First-principles data

Task: estimate the DFT-PBEsol result for tetragonal AlAuMg$_{2}$Te$_{4}$ [I$\bar{4}$2m].
Answer: CBM effective mass 0.11 m_0

Q: What does rVV10 give for monoclinic C$_{2}$H$_{12}$N$_{12}$O$_{4}$ [C2/c] (P = 1 GPa)?
A: The CBM effective mass is 8.68 m_0.

Q: What does DFT-PBEsol give for rhombohedral SnMnTl$_{4}$F$_{12}$ [R$\bar{3}$m] (-0.5% isotropic strain within the (0001) plane) (remark: doubtful)?
A: The CBM effective mass is 7.89 m_0.

Task: estimate the SCAN+rVV10 result for rhombohedral SnGa$_{2}$I$_{6}$ [R3] (remark: doubtful).
Answer: CBM effective mass 0.84 m_0

Task: estimate the HSE12 result for orthorhombic Sr$_{2}$Ba$_{2}$NaB$_{3}$N$_{6}$ [Fmmm].
Answer: CBM effective mass 0.38 m_0

Q: What does hybrid DFT (HSE06) give for rhombohedral CdPb$_{3}$Te$_{4}$ [R$\bar{3}$m] (-1.2% isotropic strain within the (0001) plane)?
A: The CBM effective mass is 0.18 m_0.

Task: estimate the DFT (r2SCAN) result for orthorhombic Sc$_{2}$Se$_{2}$Te [Immm] (-0.5% isotropic strain within the (001) plane).
Answer: CBM effective mass 0.59 m_0

Q: What does DFT-PBEsol give for monoclinic ordered NaAl$_{0.5}$Ga$_{0.5}$Te$_{2}$ [Pc]?
A: The CBM effective mass is 0.22 m_0.

Q: What does MGGAC give for rhombohedral lutetium sesquitelluride [R$\bar{3}$m]?
A: The CBM effective mass is 0.41 m_0.

Measurements on SiO2 (amorphous) find an electron mass of 0.5 m_e (film, tunnelling effective mass, thermally grown thin oxide, Fowler-Nordheim tunnelling).
Q: What does vdW-DF-C09 give for alpha-quartz silicon(IV) oxide (shear strain of +1.5% between the [0001] and [11$\bar{2}$0] directions)?
A: The CBM effective mass is 1.32 m_0.

Q: What does hybrid DFT (HSE06) give for monoclinic ordered Rb$_{0.5}$Na$_{0.5}$PbSb$_{0.25}$As$_{0.75}$ [Cm]?
A: The CBM effective mass is 0.24 m_0.

Task: estimate the SG4 result for trigonal ytterbium oxysulfide [P$\bar{3}$m1] (P = 3 GPa) (remark: doubtful).
Answer: CBM effective mass 0.49 m_0

Q: What does SG4 give for KLiZn3O4 [Cm] (+1.5% biaxial strain in the (001) plane)?
A: The CBM effective mass is 0.28 m_0.

Task: estimate the HISS result for rhombohedral NiCdC$_{2}$O$_{6}$ [R$\bar{3}$] (remark: doubtful).
Answer: CBM effective mass 1.01 m_0

Task: estimate the TPSS result for tetragonal ordered Cd$_{0.5}$Hg$_{0.5}$BeS$_{2}$ [I$\bar{4}$2m].
Answer: CBM effective mass 0.22 m_0

Task: estimate the LAK result for PtN2 [Pa-3] (+0.5% uniaxial strain along [001]).
Answer: CBM effective mass 0.59 m_0

Q: What does DFT (r2SCAN) give for MgNbRuAl [F-43m]?
A: The CBM effective mass is 0.32 m_0.

Q: What does rMS-RPBEl give for rhombohedral AgCaTeCl [R$\bar{3}$m]?
A: The CBM effective mass is 0.30 m_0.

Task: estimate the WC result for O3-NaCoO2 [R-3m].
Answer: CBM effective mass 1.08 m_0

Q: What does DFT-PBEsol give for cubic In$_{2}$MoNaF$_{6}$ [Fm$\bar{3}$m]?
A: The CBM effective mass is 0.42 m_0.

Q: What does DFT-PBEsol give for Mg₂Hg₃SeSTe₃ [C222₁] (on the lattice of Mg2Cd3SeSTe3)?
A: The CBM effective mass is 0.06 m_0.

Q: What does DFT (r2SCAN) give for orthorhombic HfNa$_{2}$Cs$_{2}$Se$_{4}$ [C222]?
A: The CBM effective mass is 0.50 m_0.

Q: What does r²SCAN+rVV10 give for ScInN2 [P3m1] (-2.4% uniaxial strain along [0001])?
A: The CBM effective mass is 0.21 m_0.

Q: What does DFT-PBEsol give for trigonal ZnHg$_{3}$Mg$_{2}$S$_{6}$ [P3m1] (P = 2 GPa)?
A: The CBM effective mass is 0.10 m_0.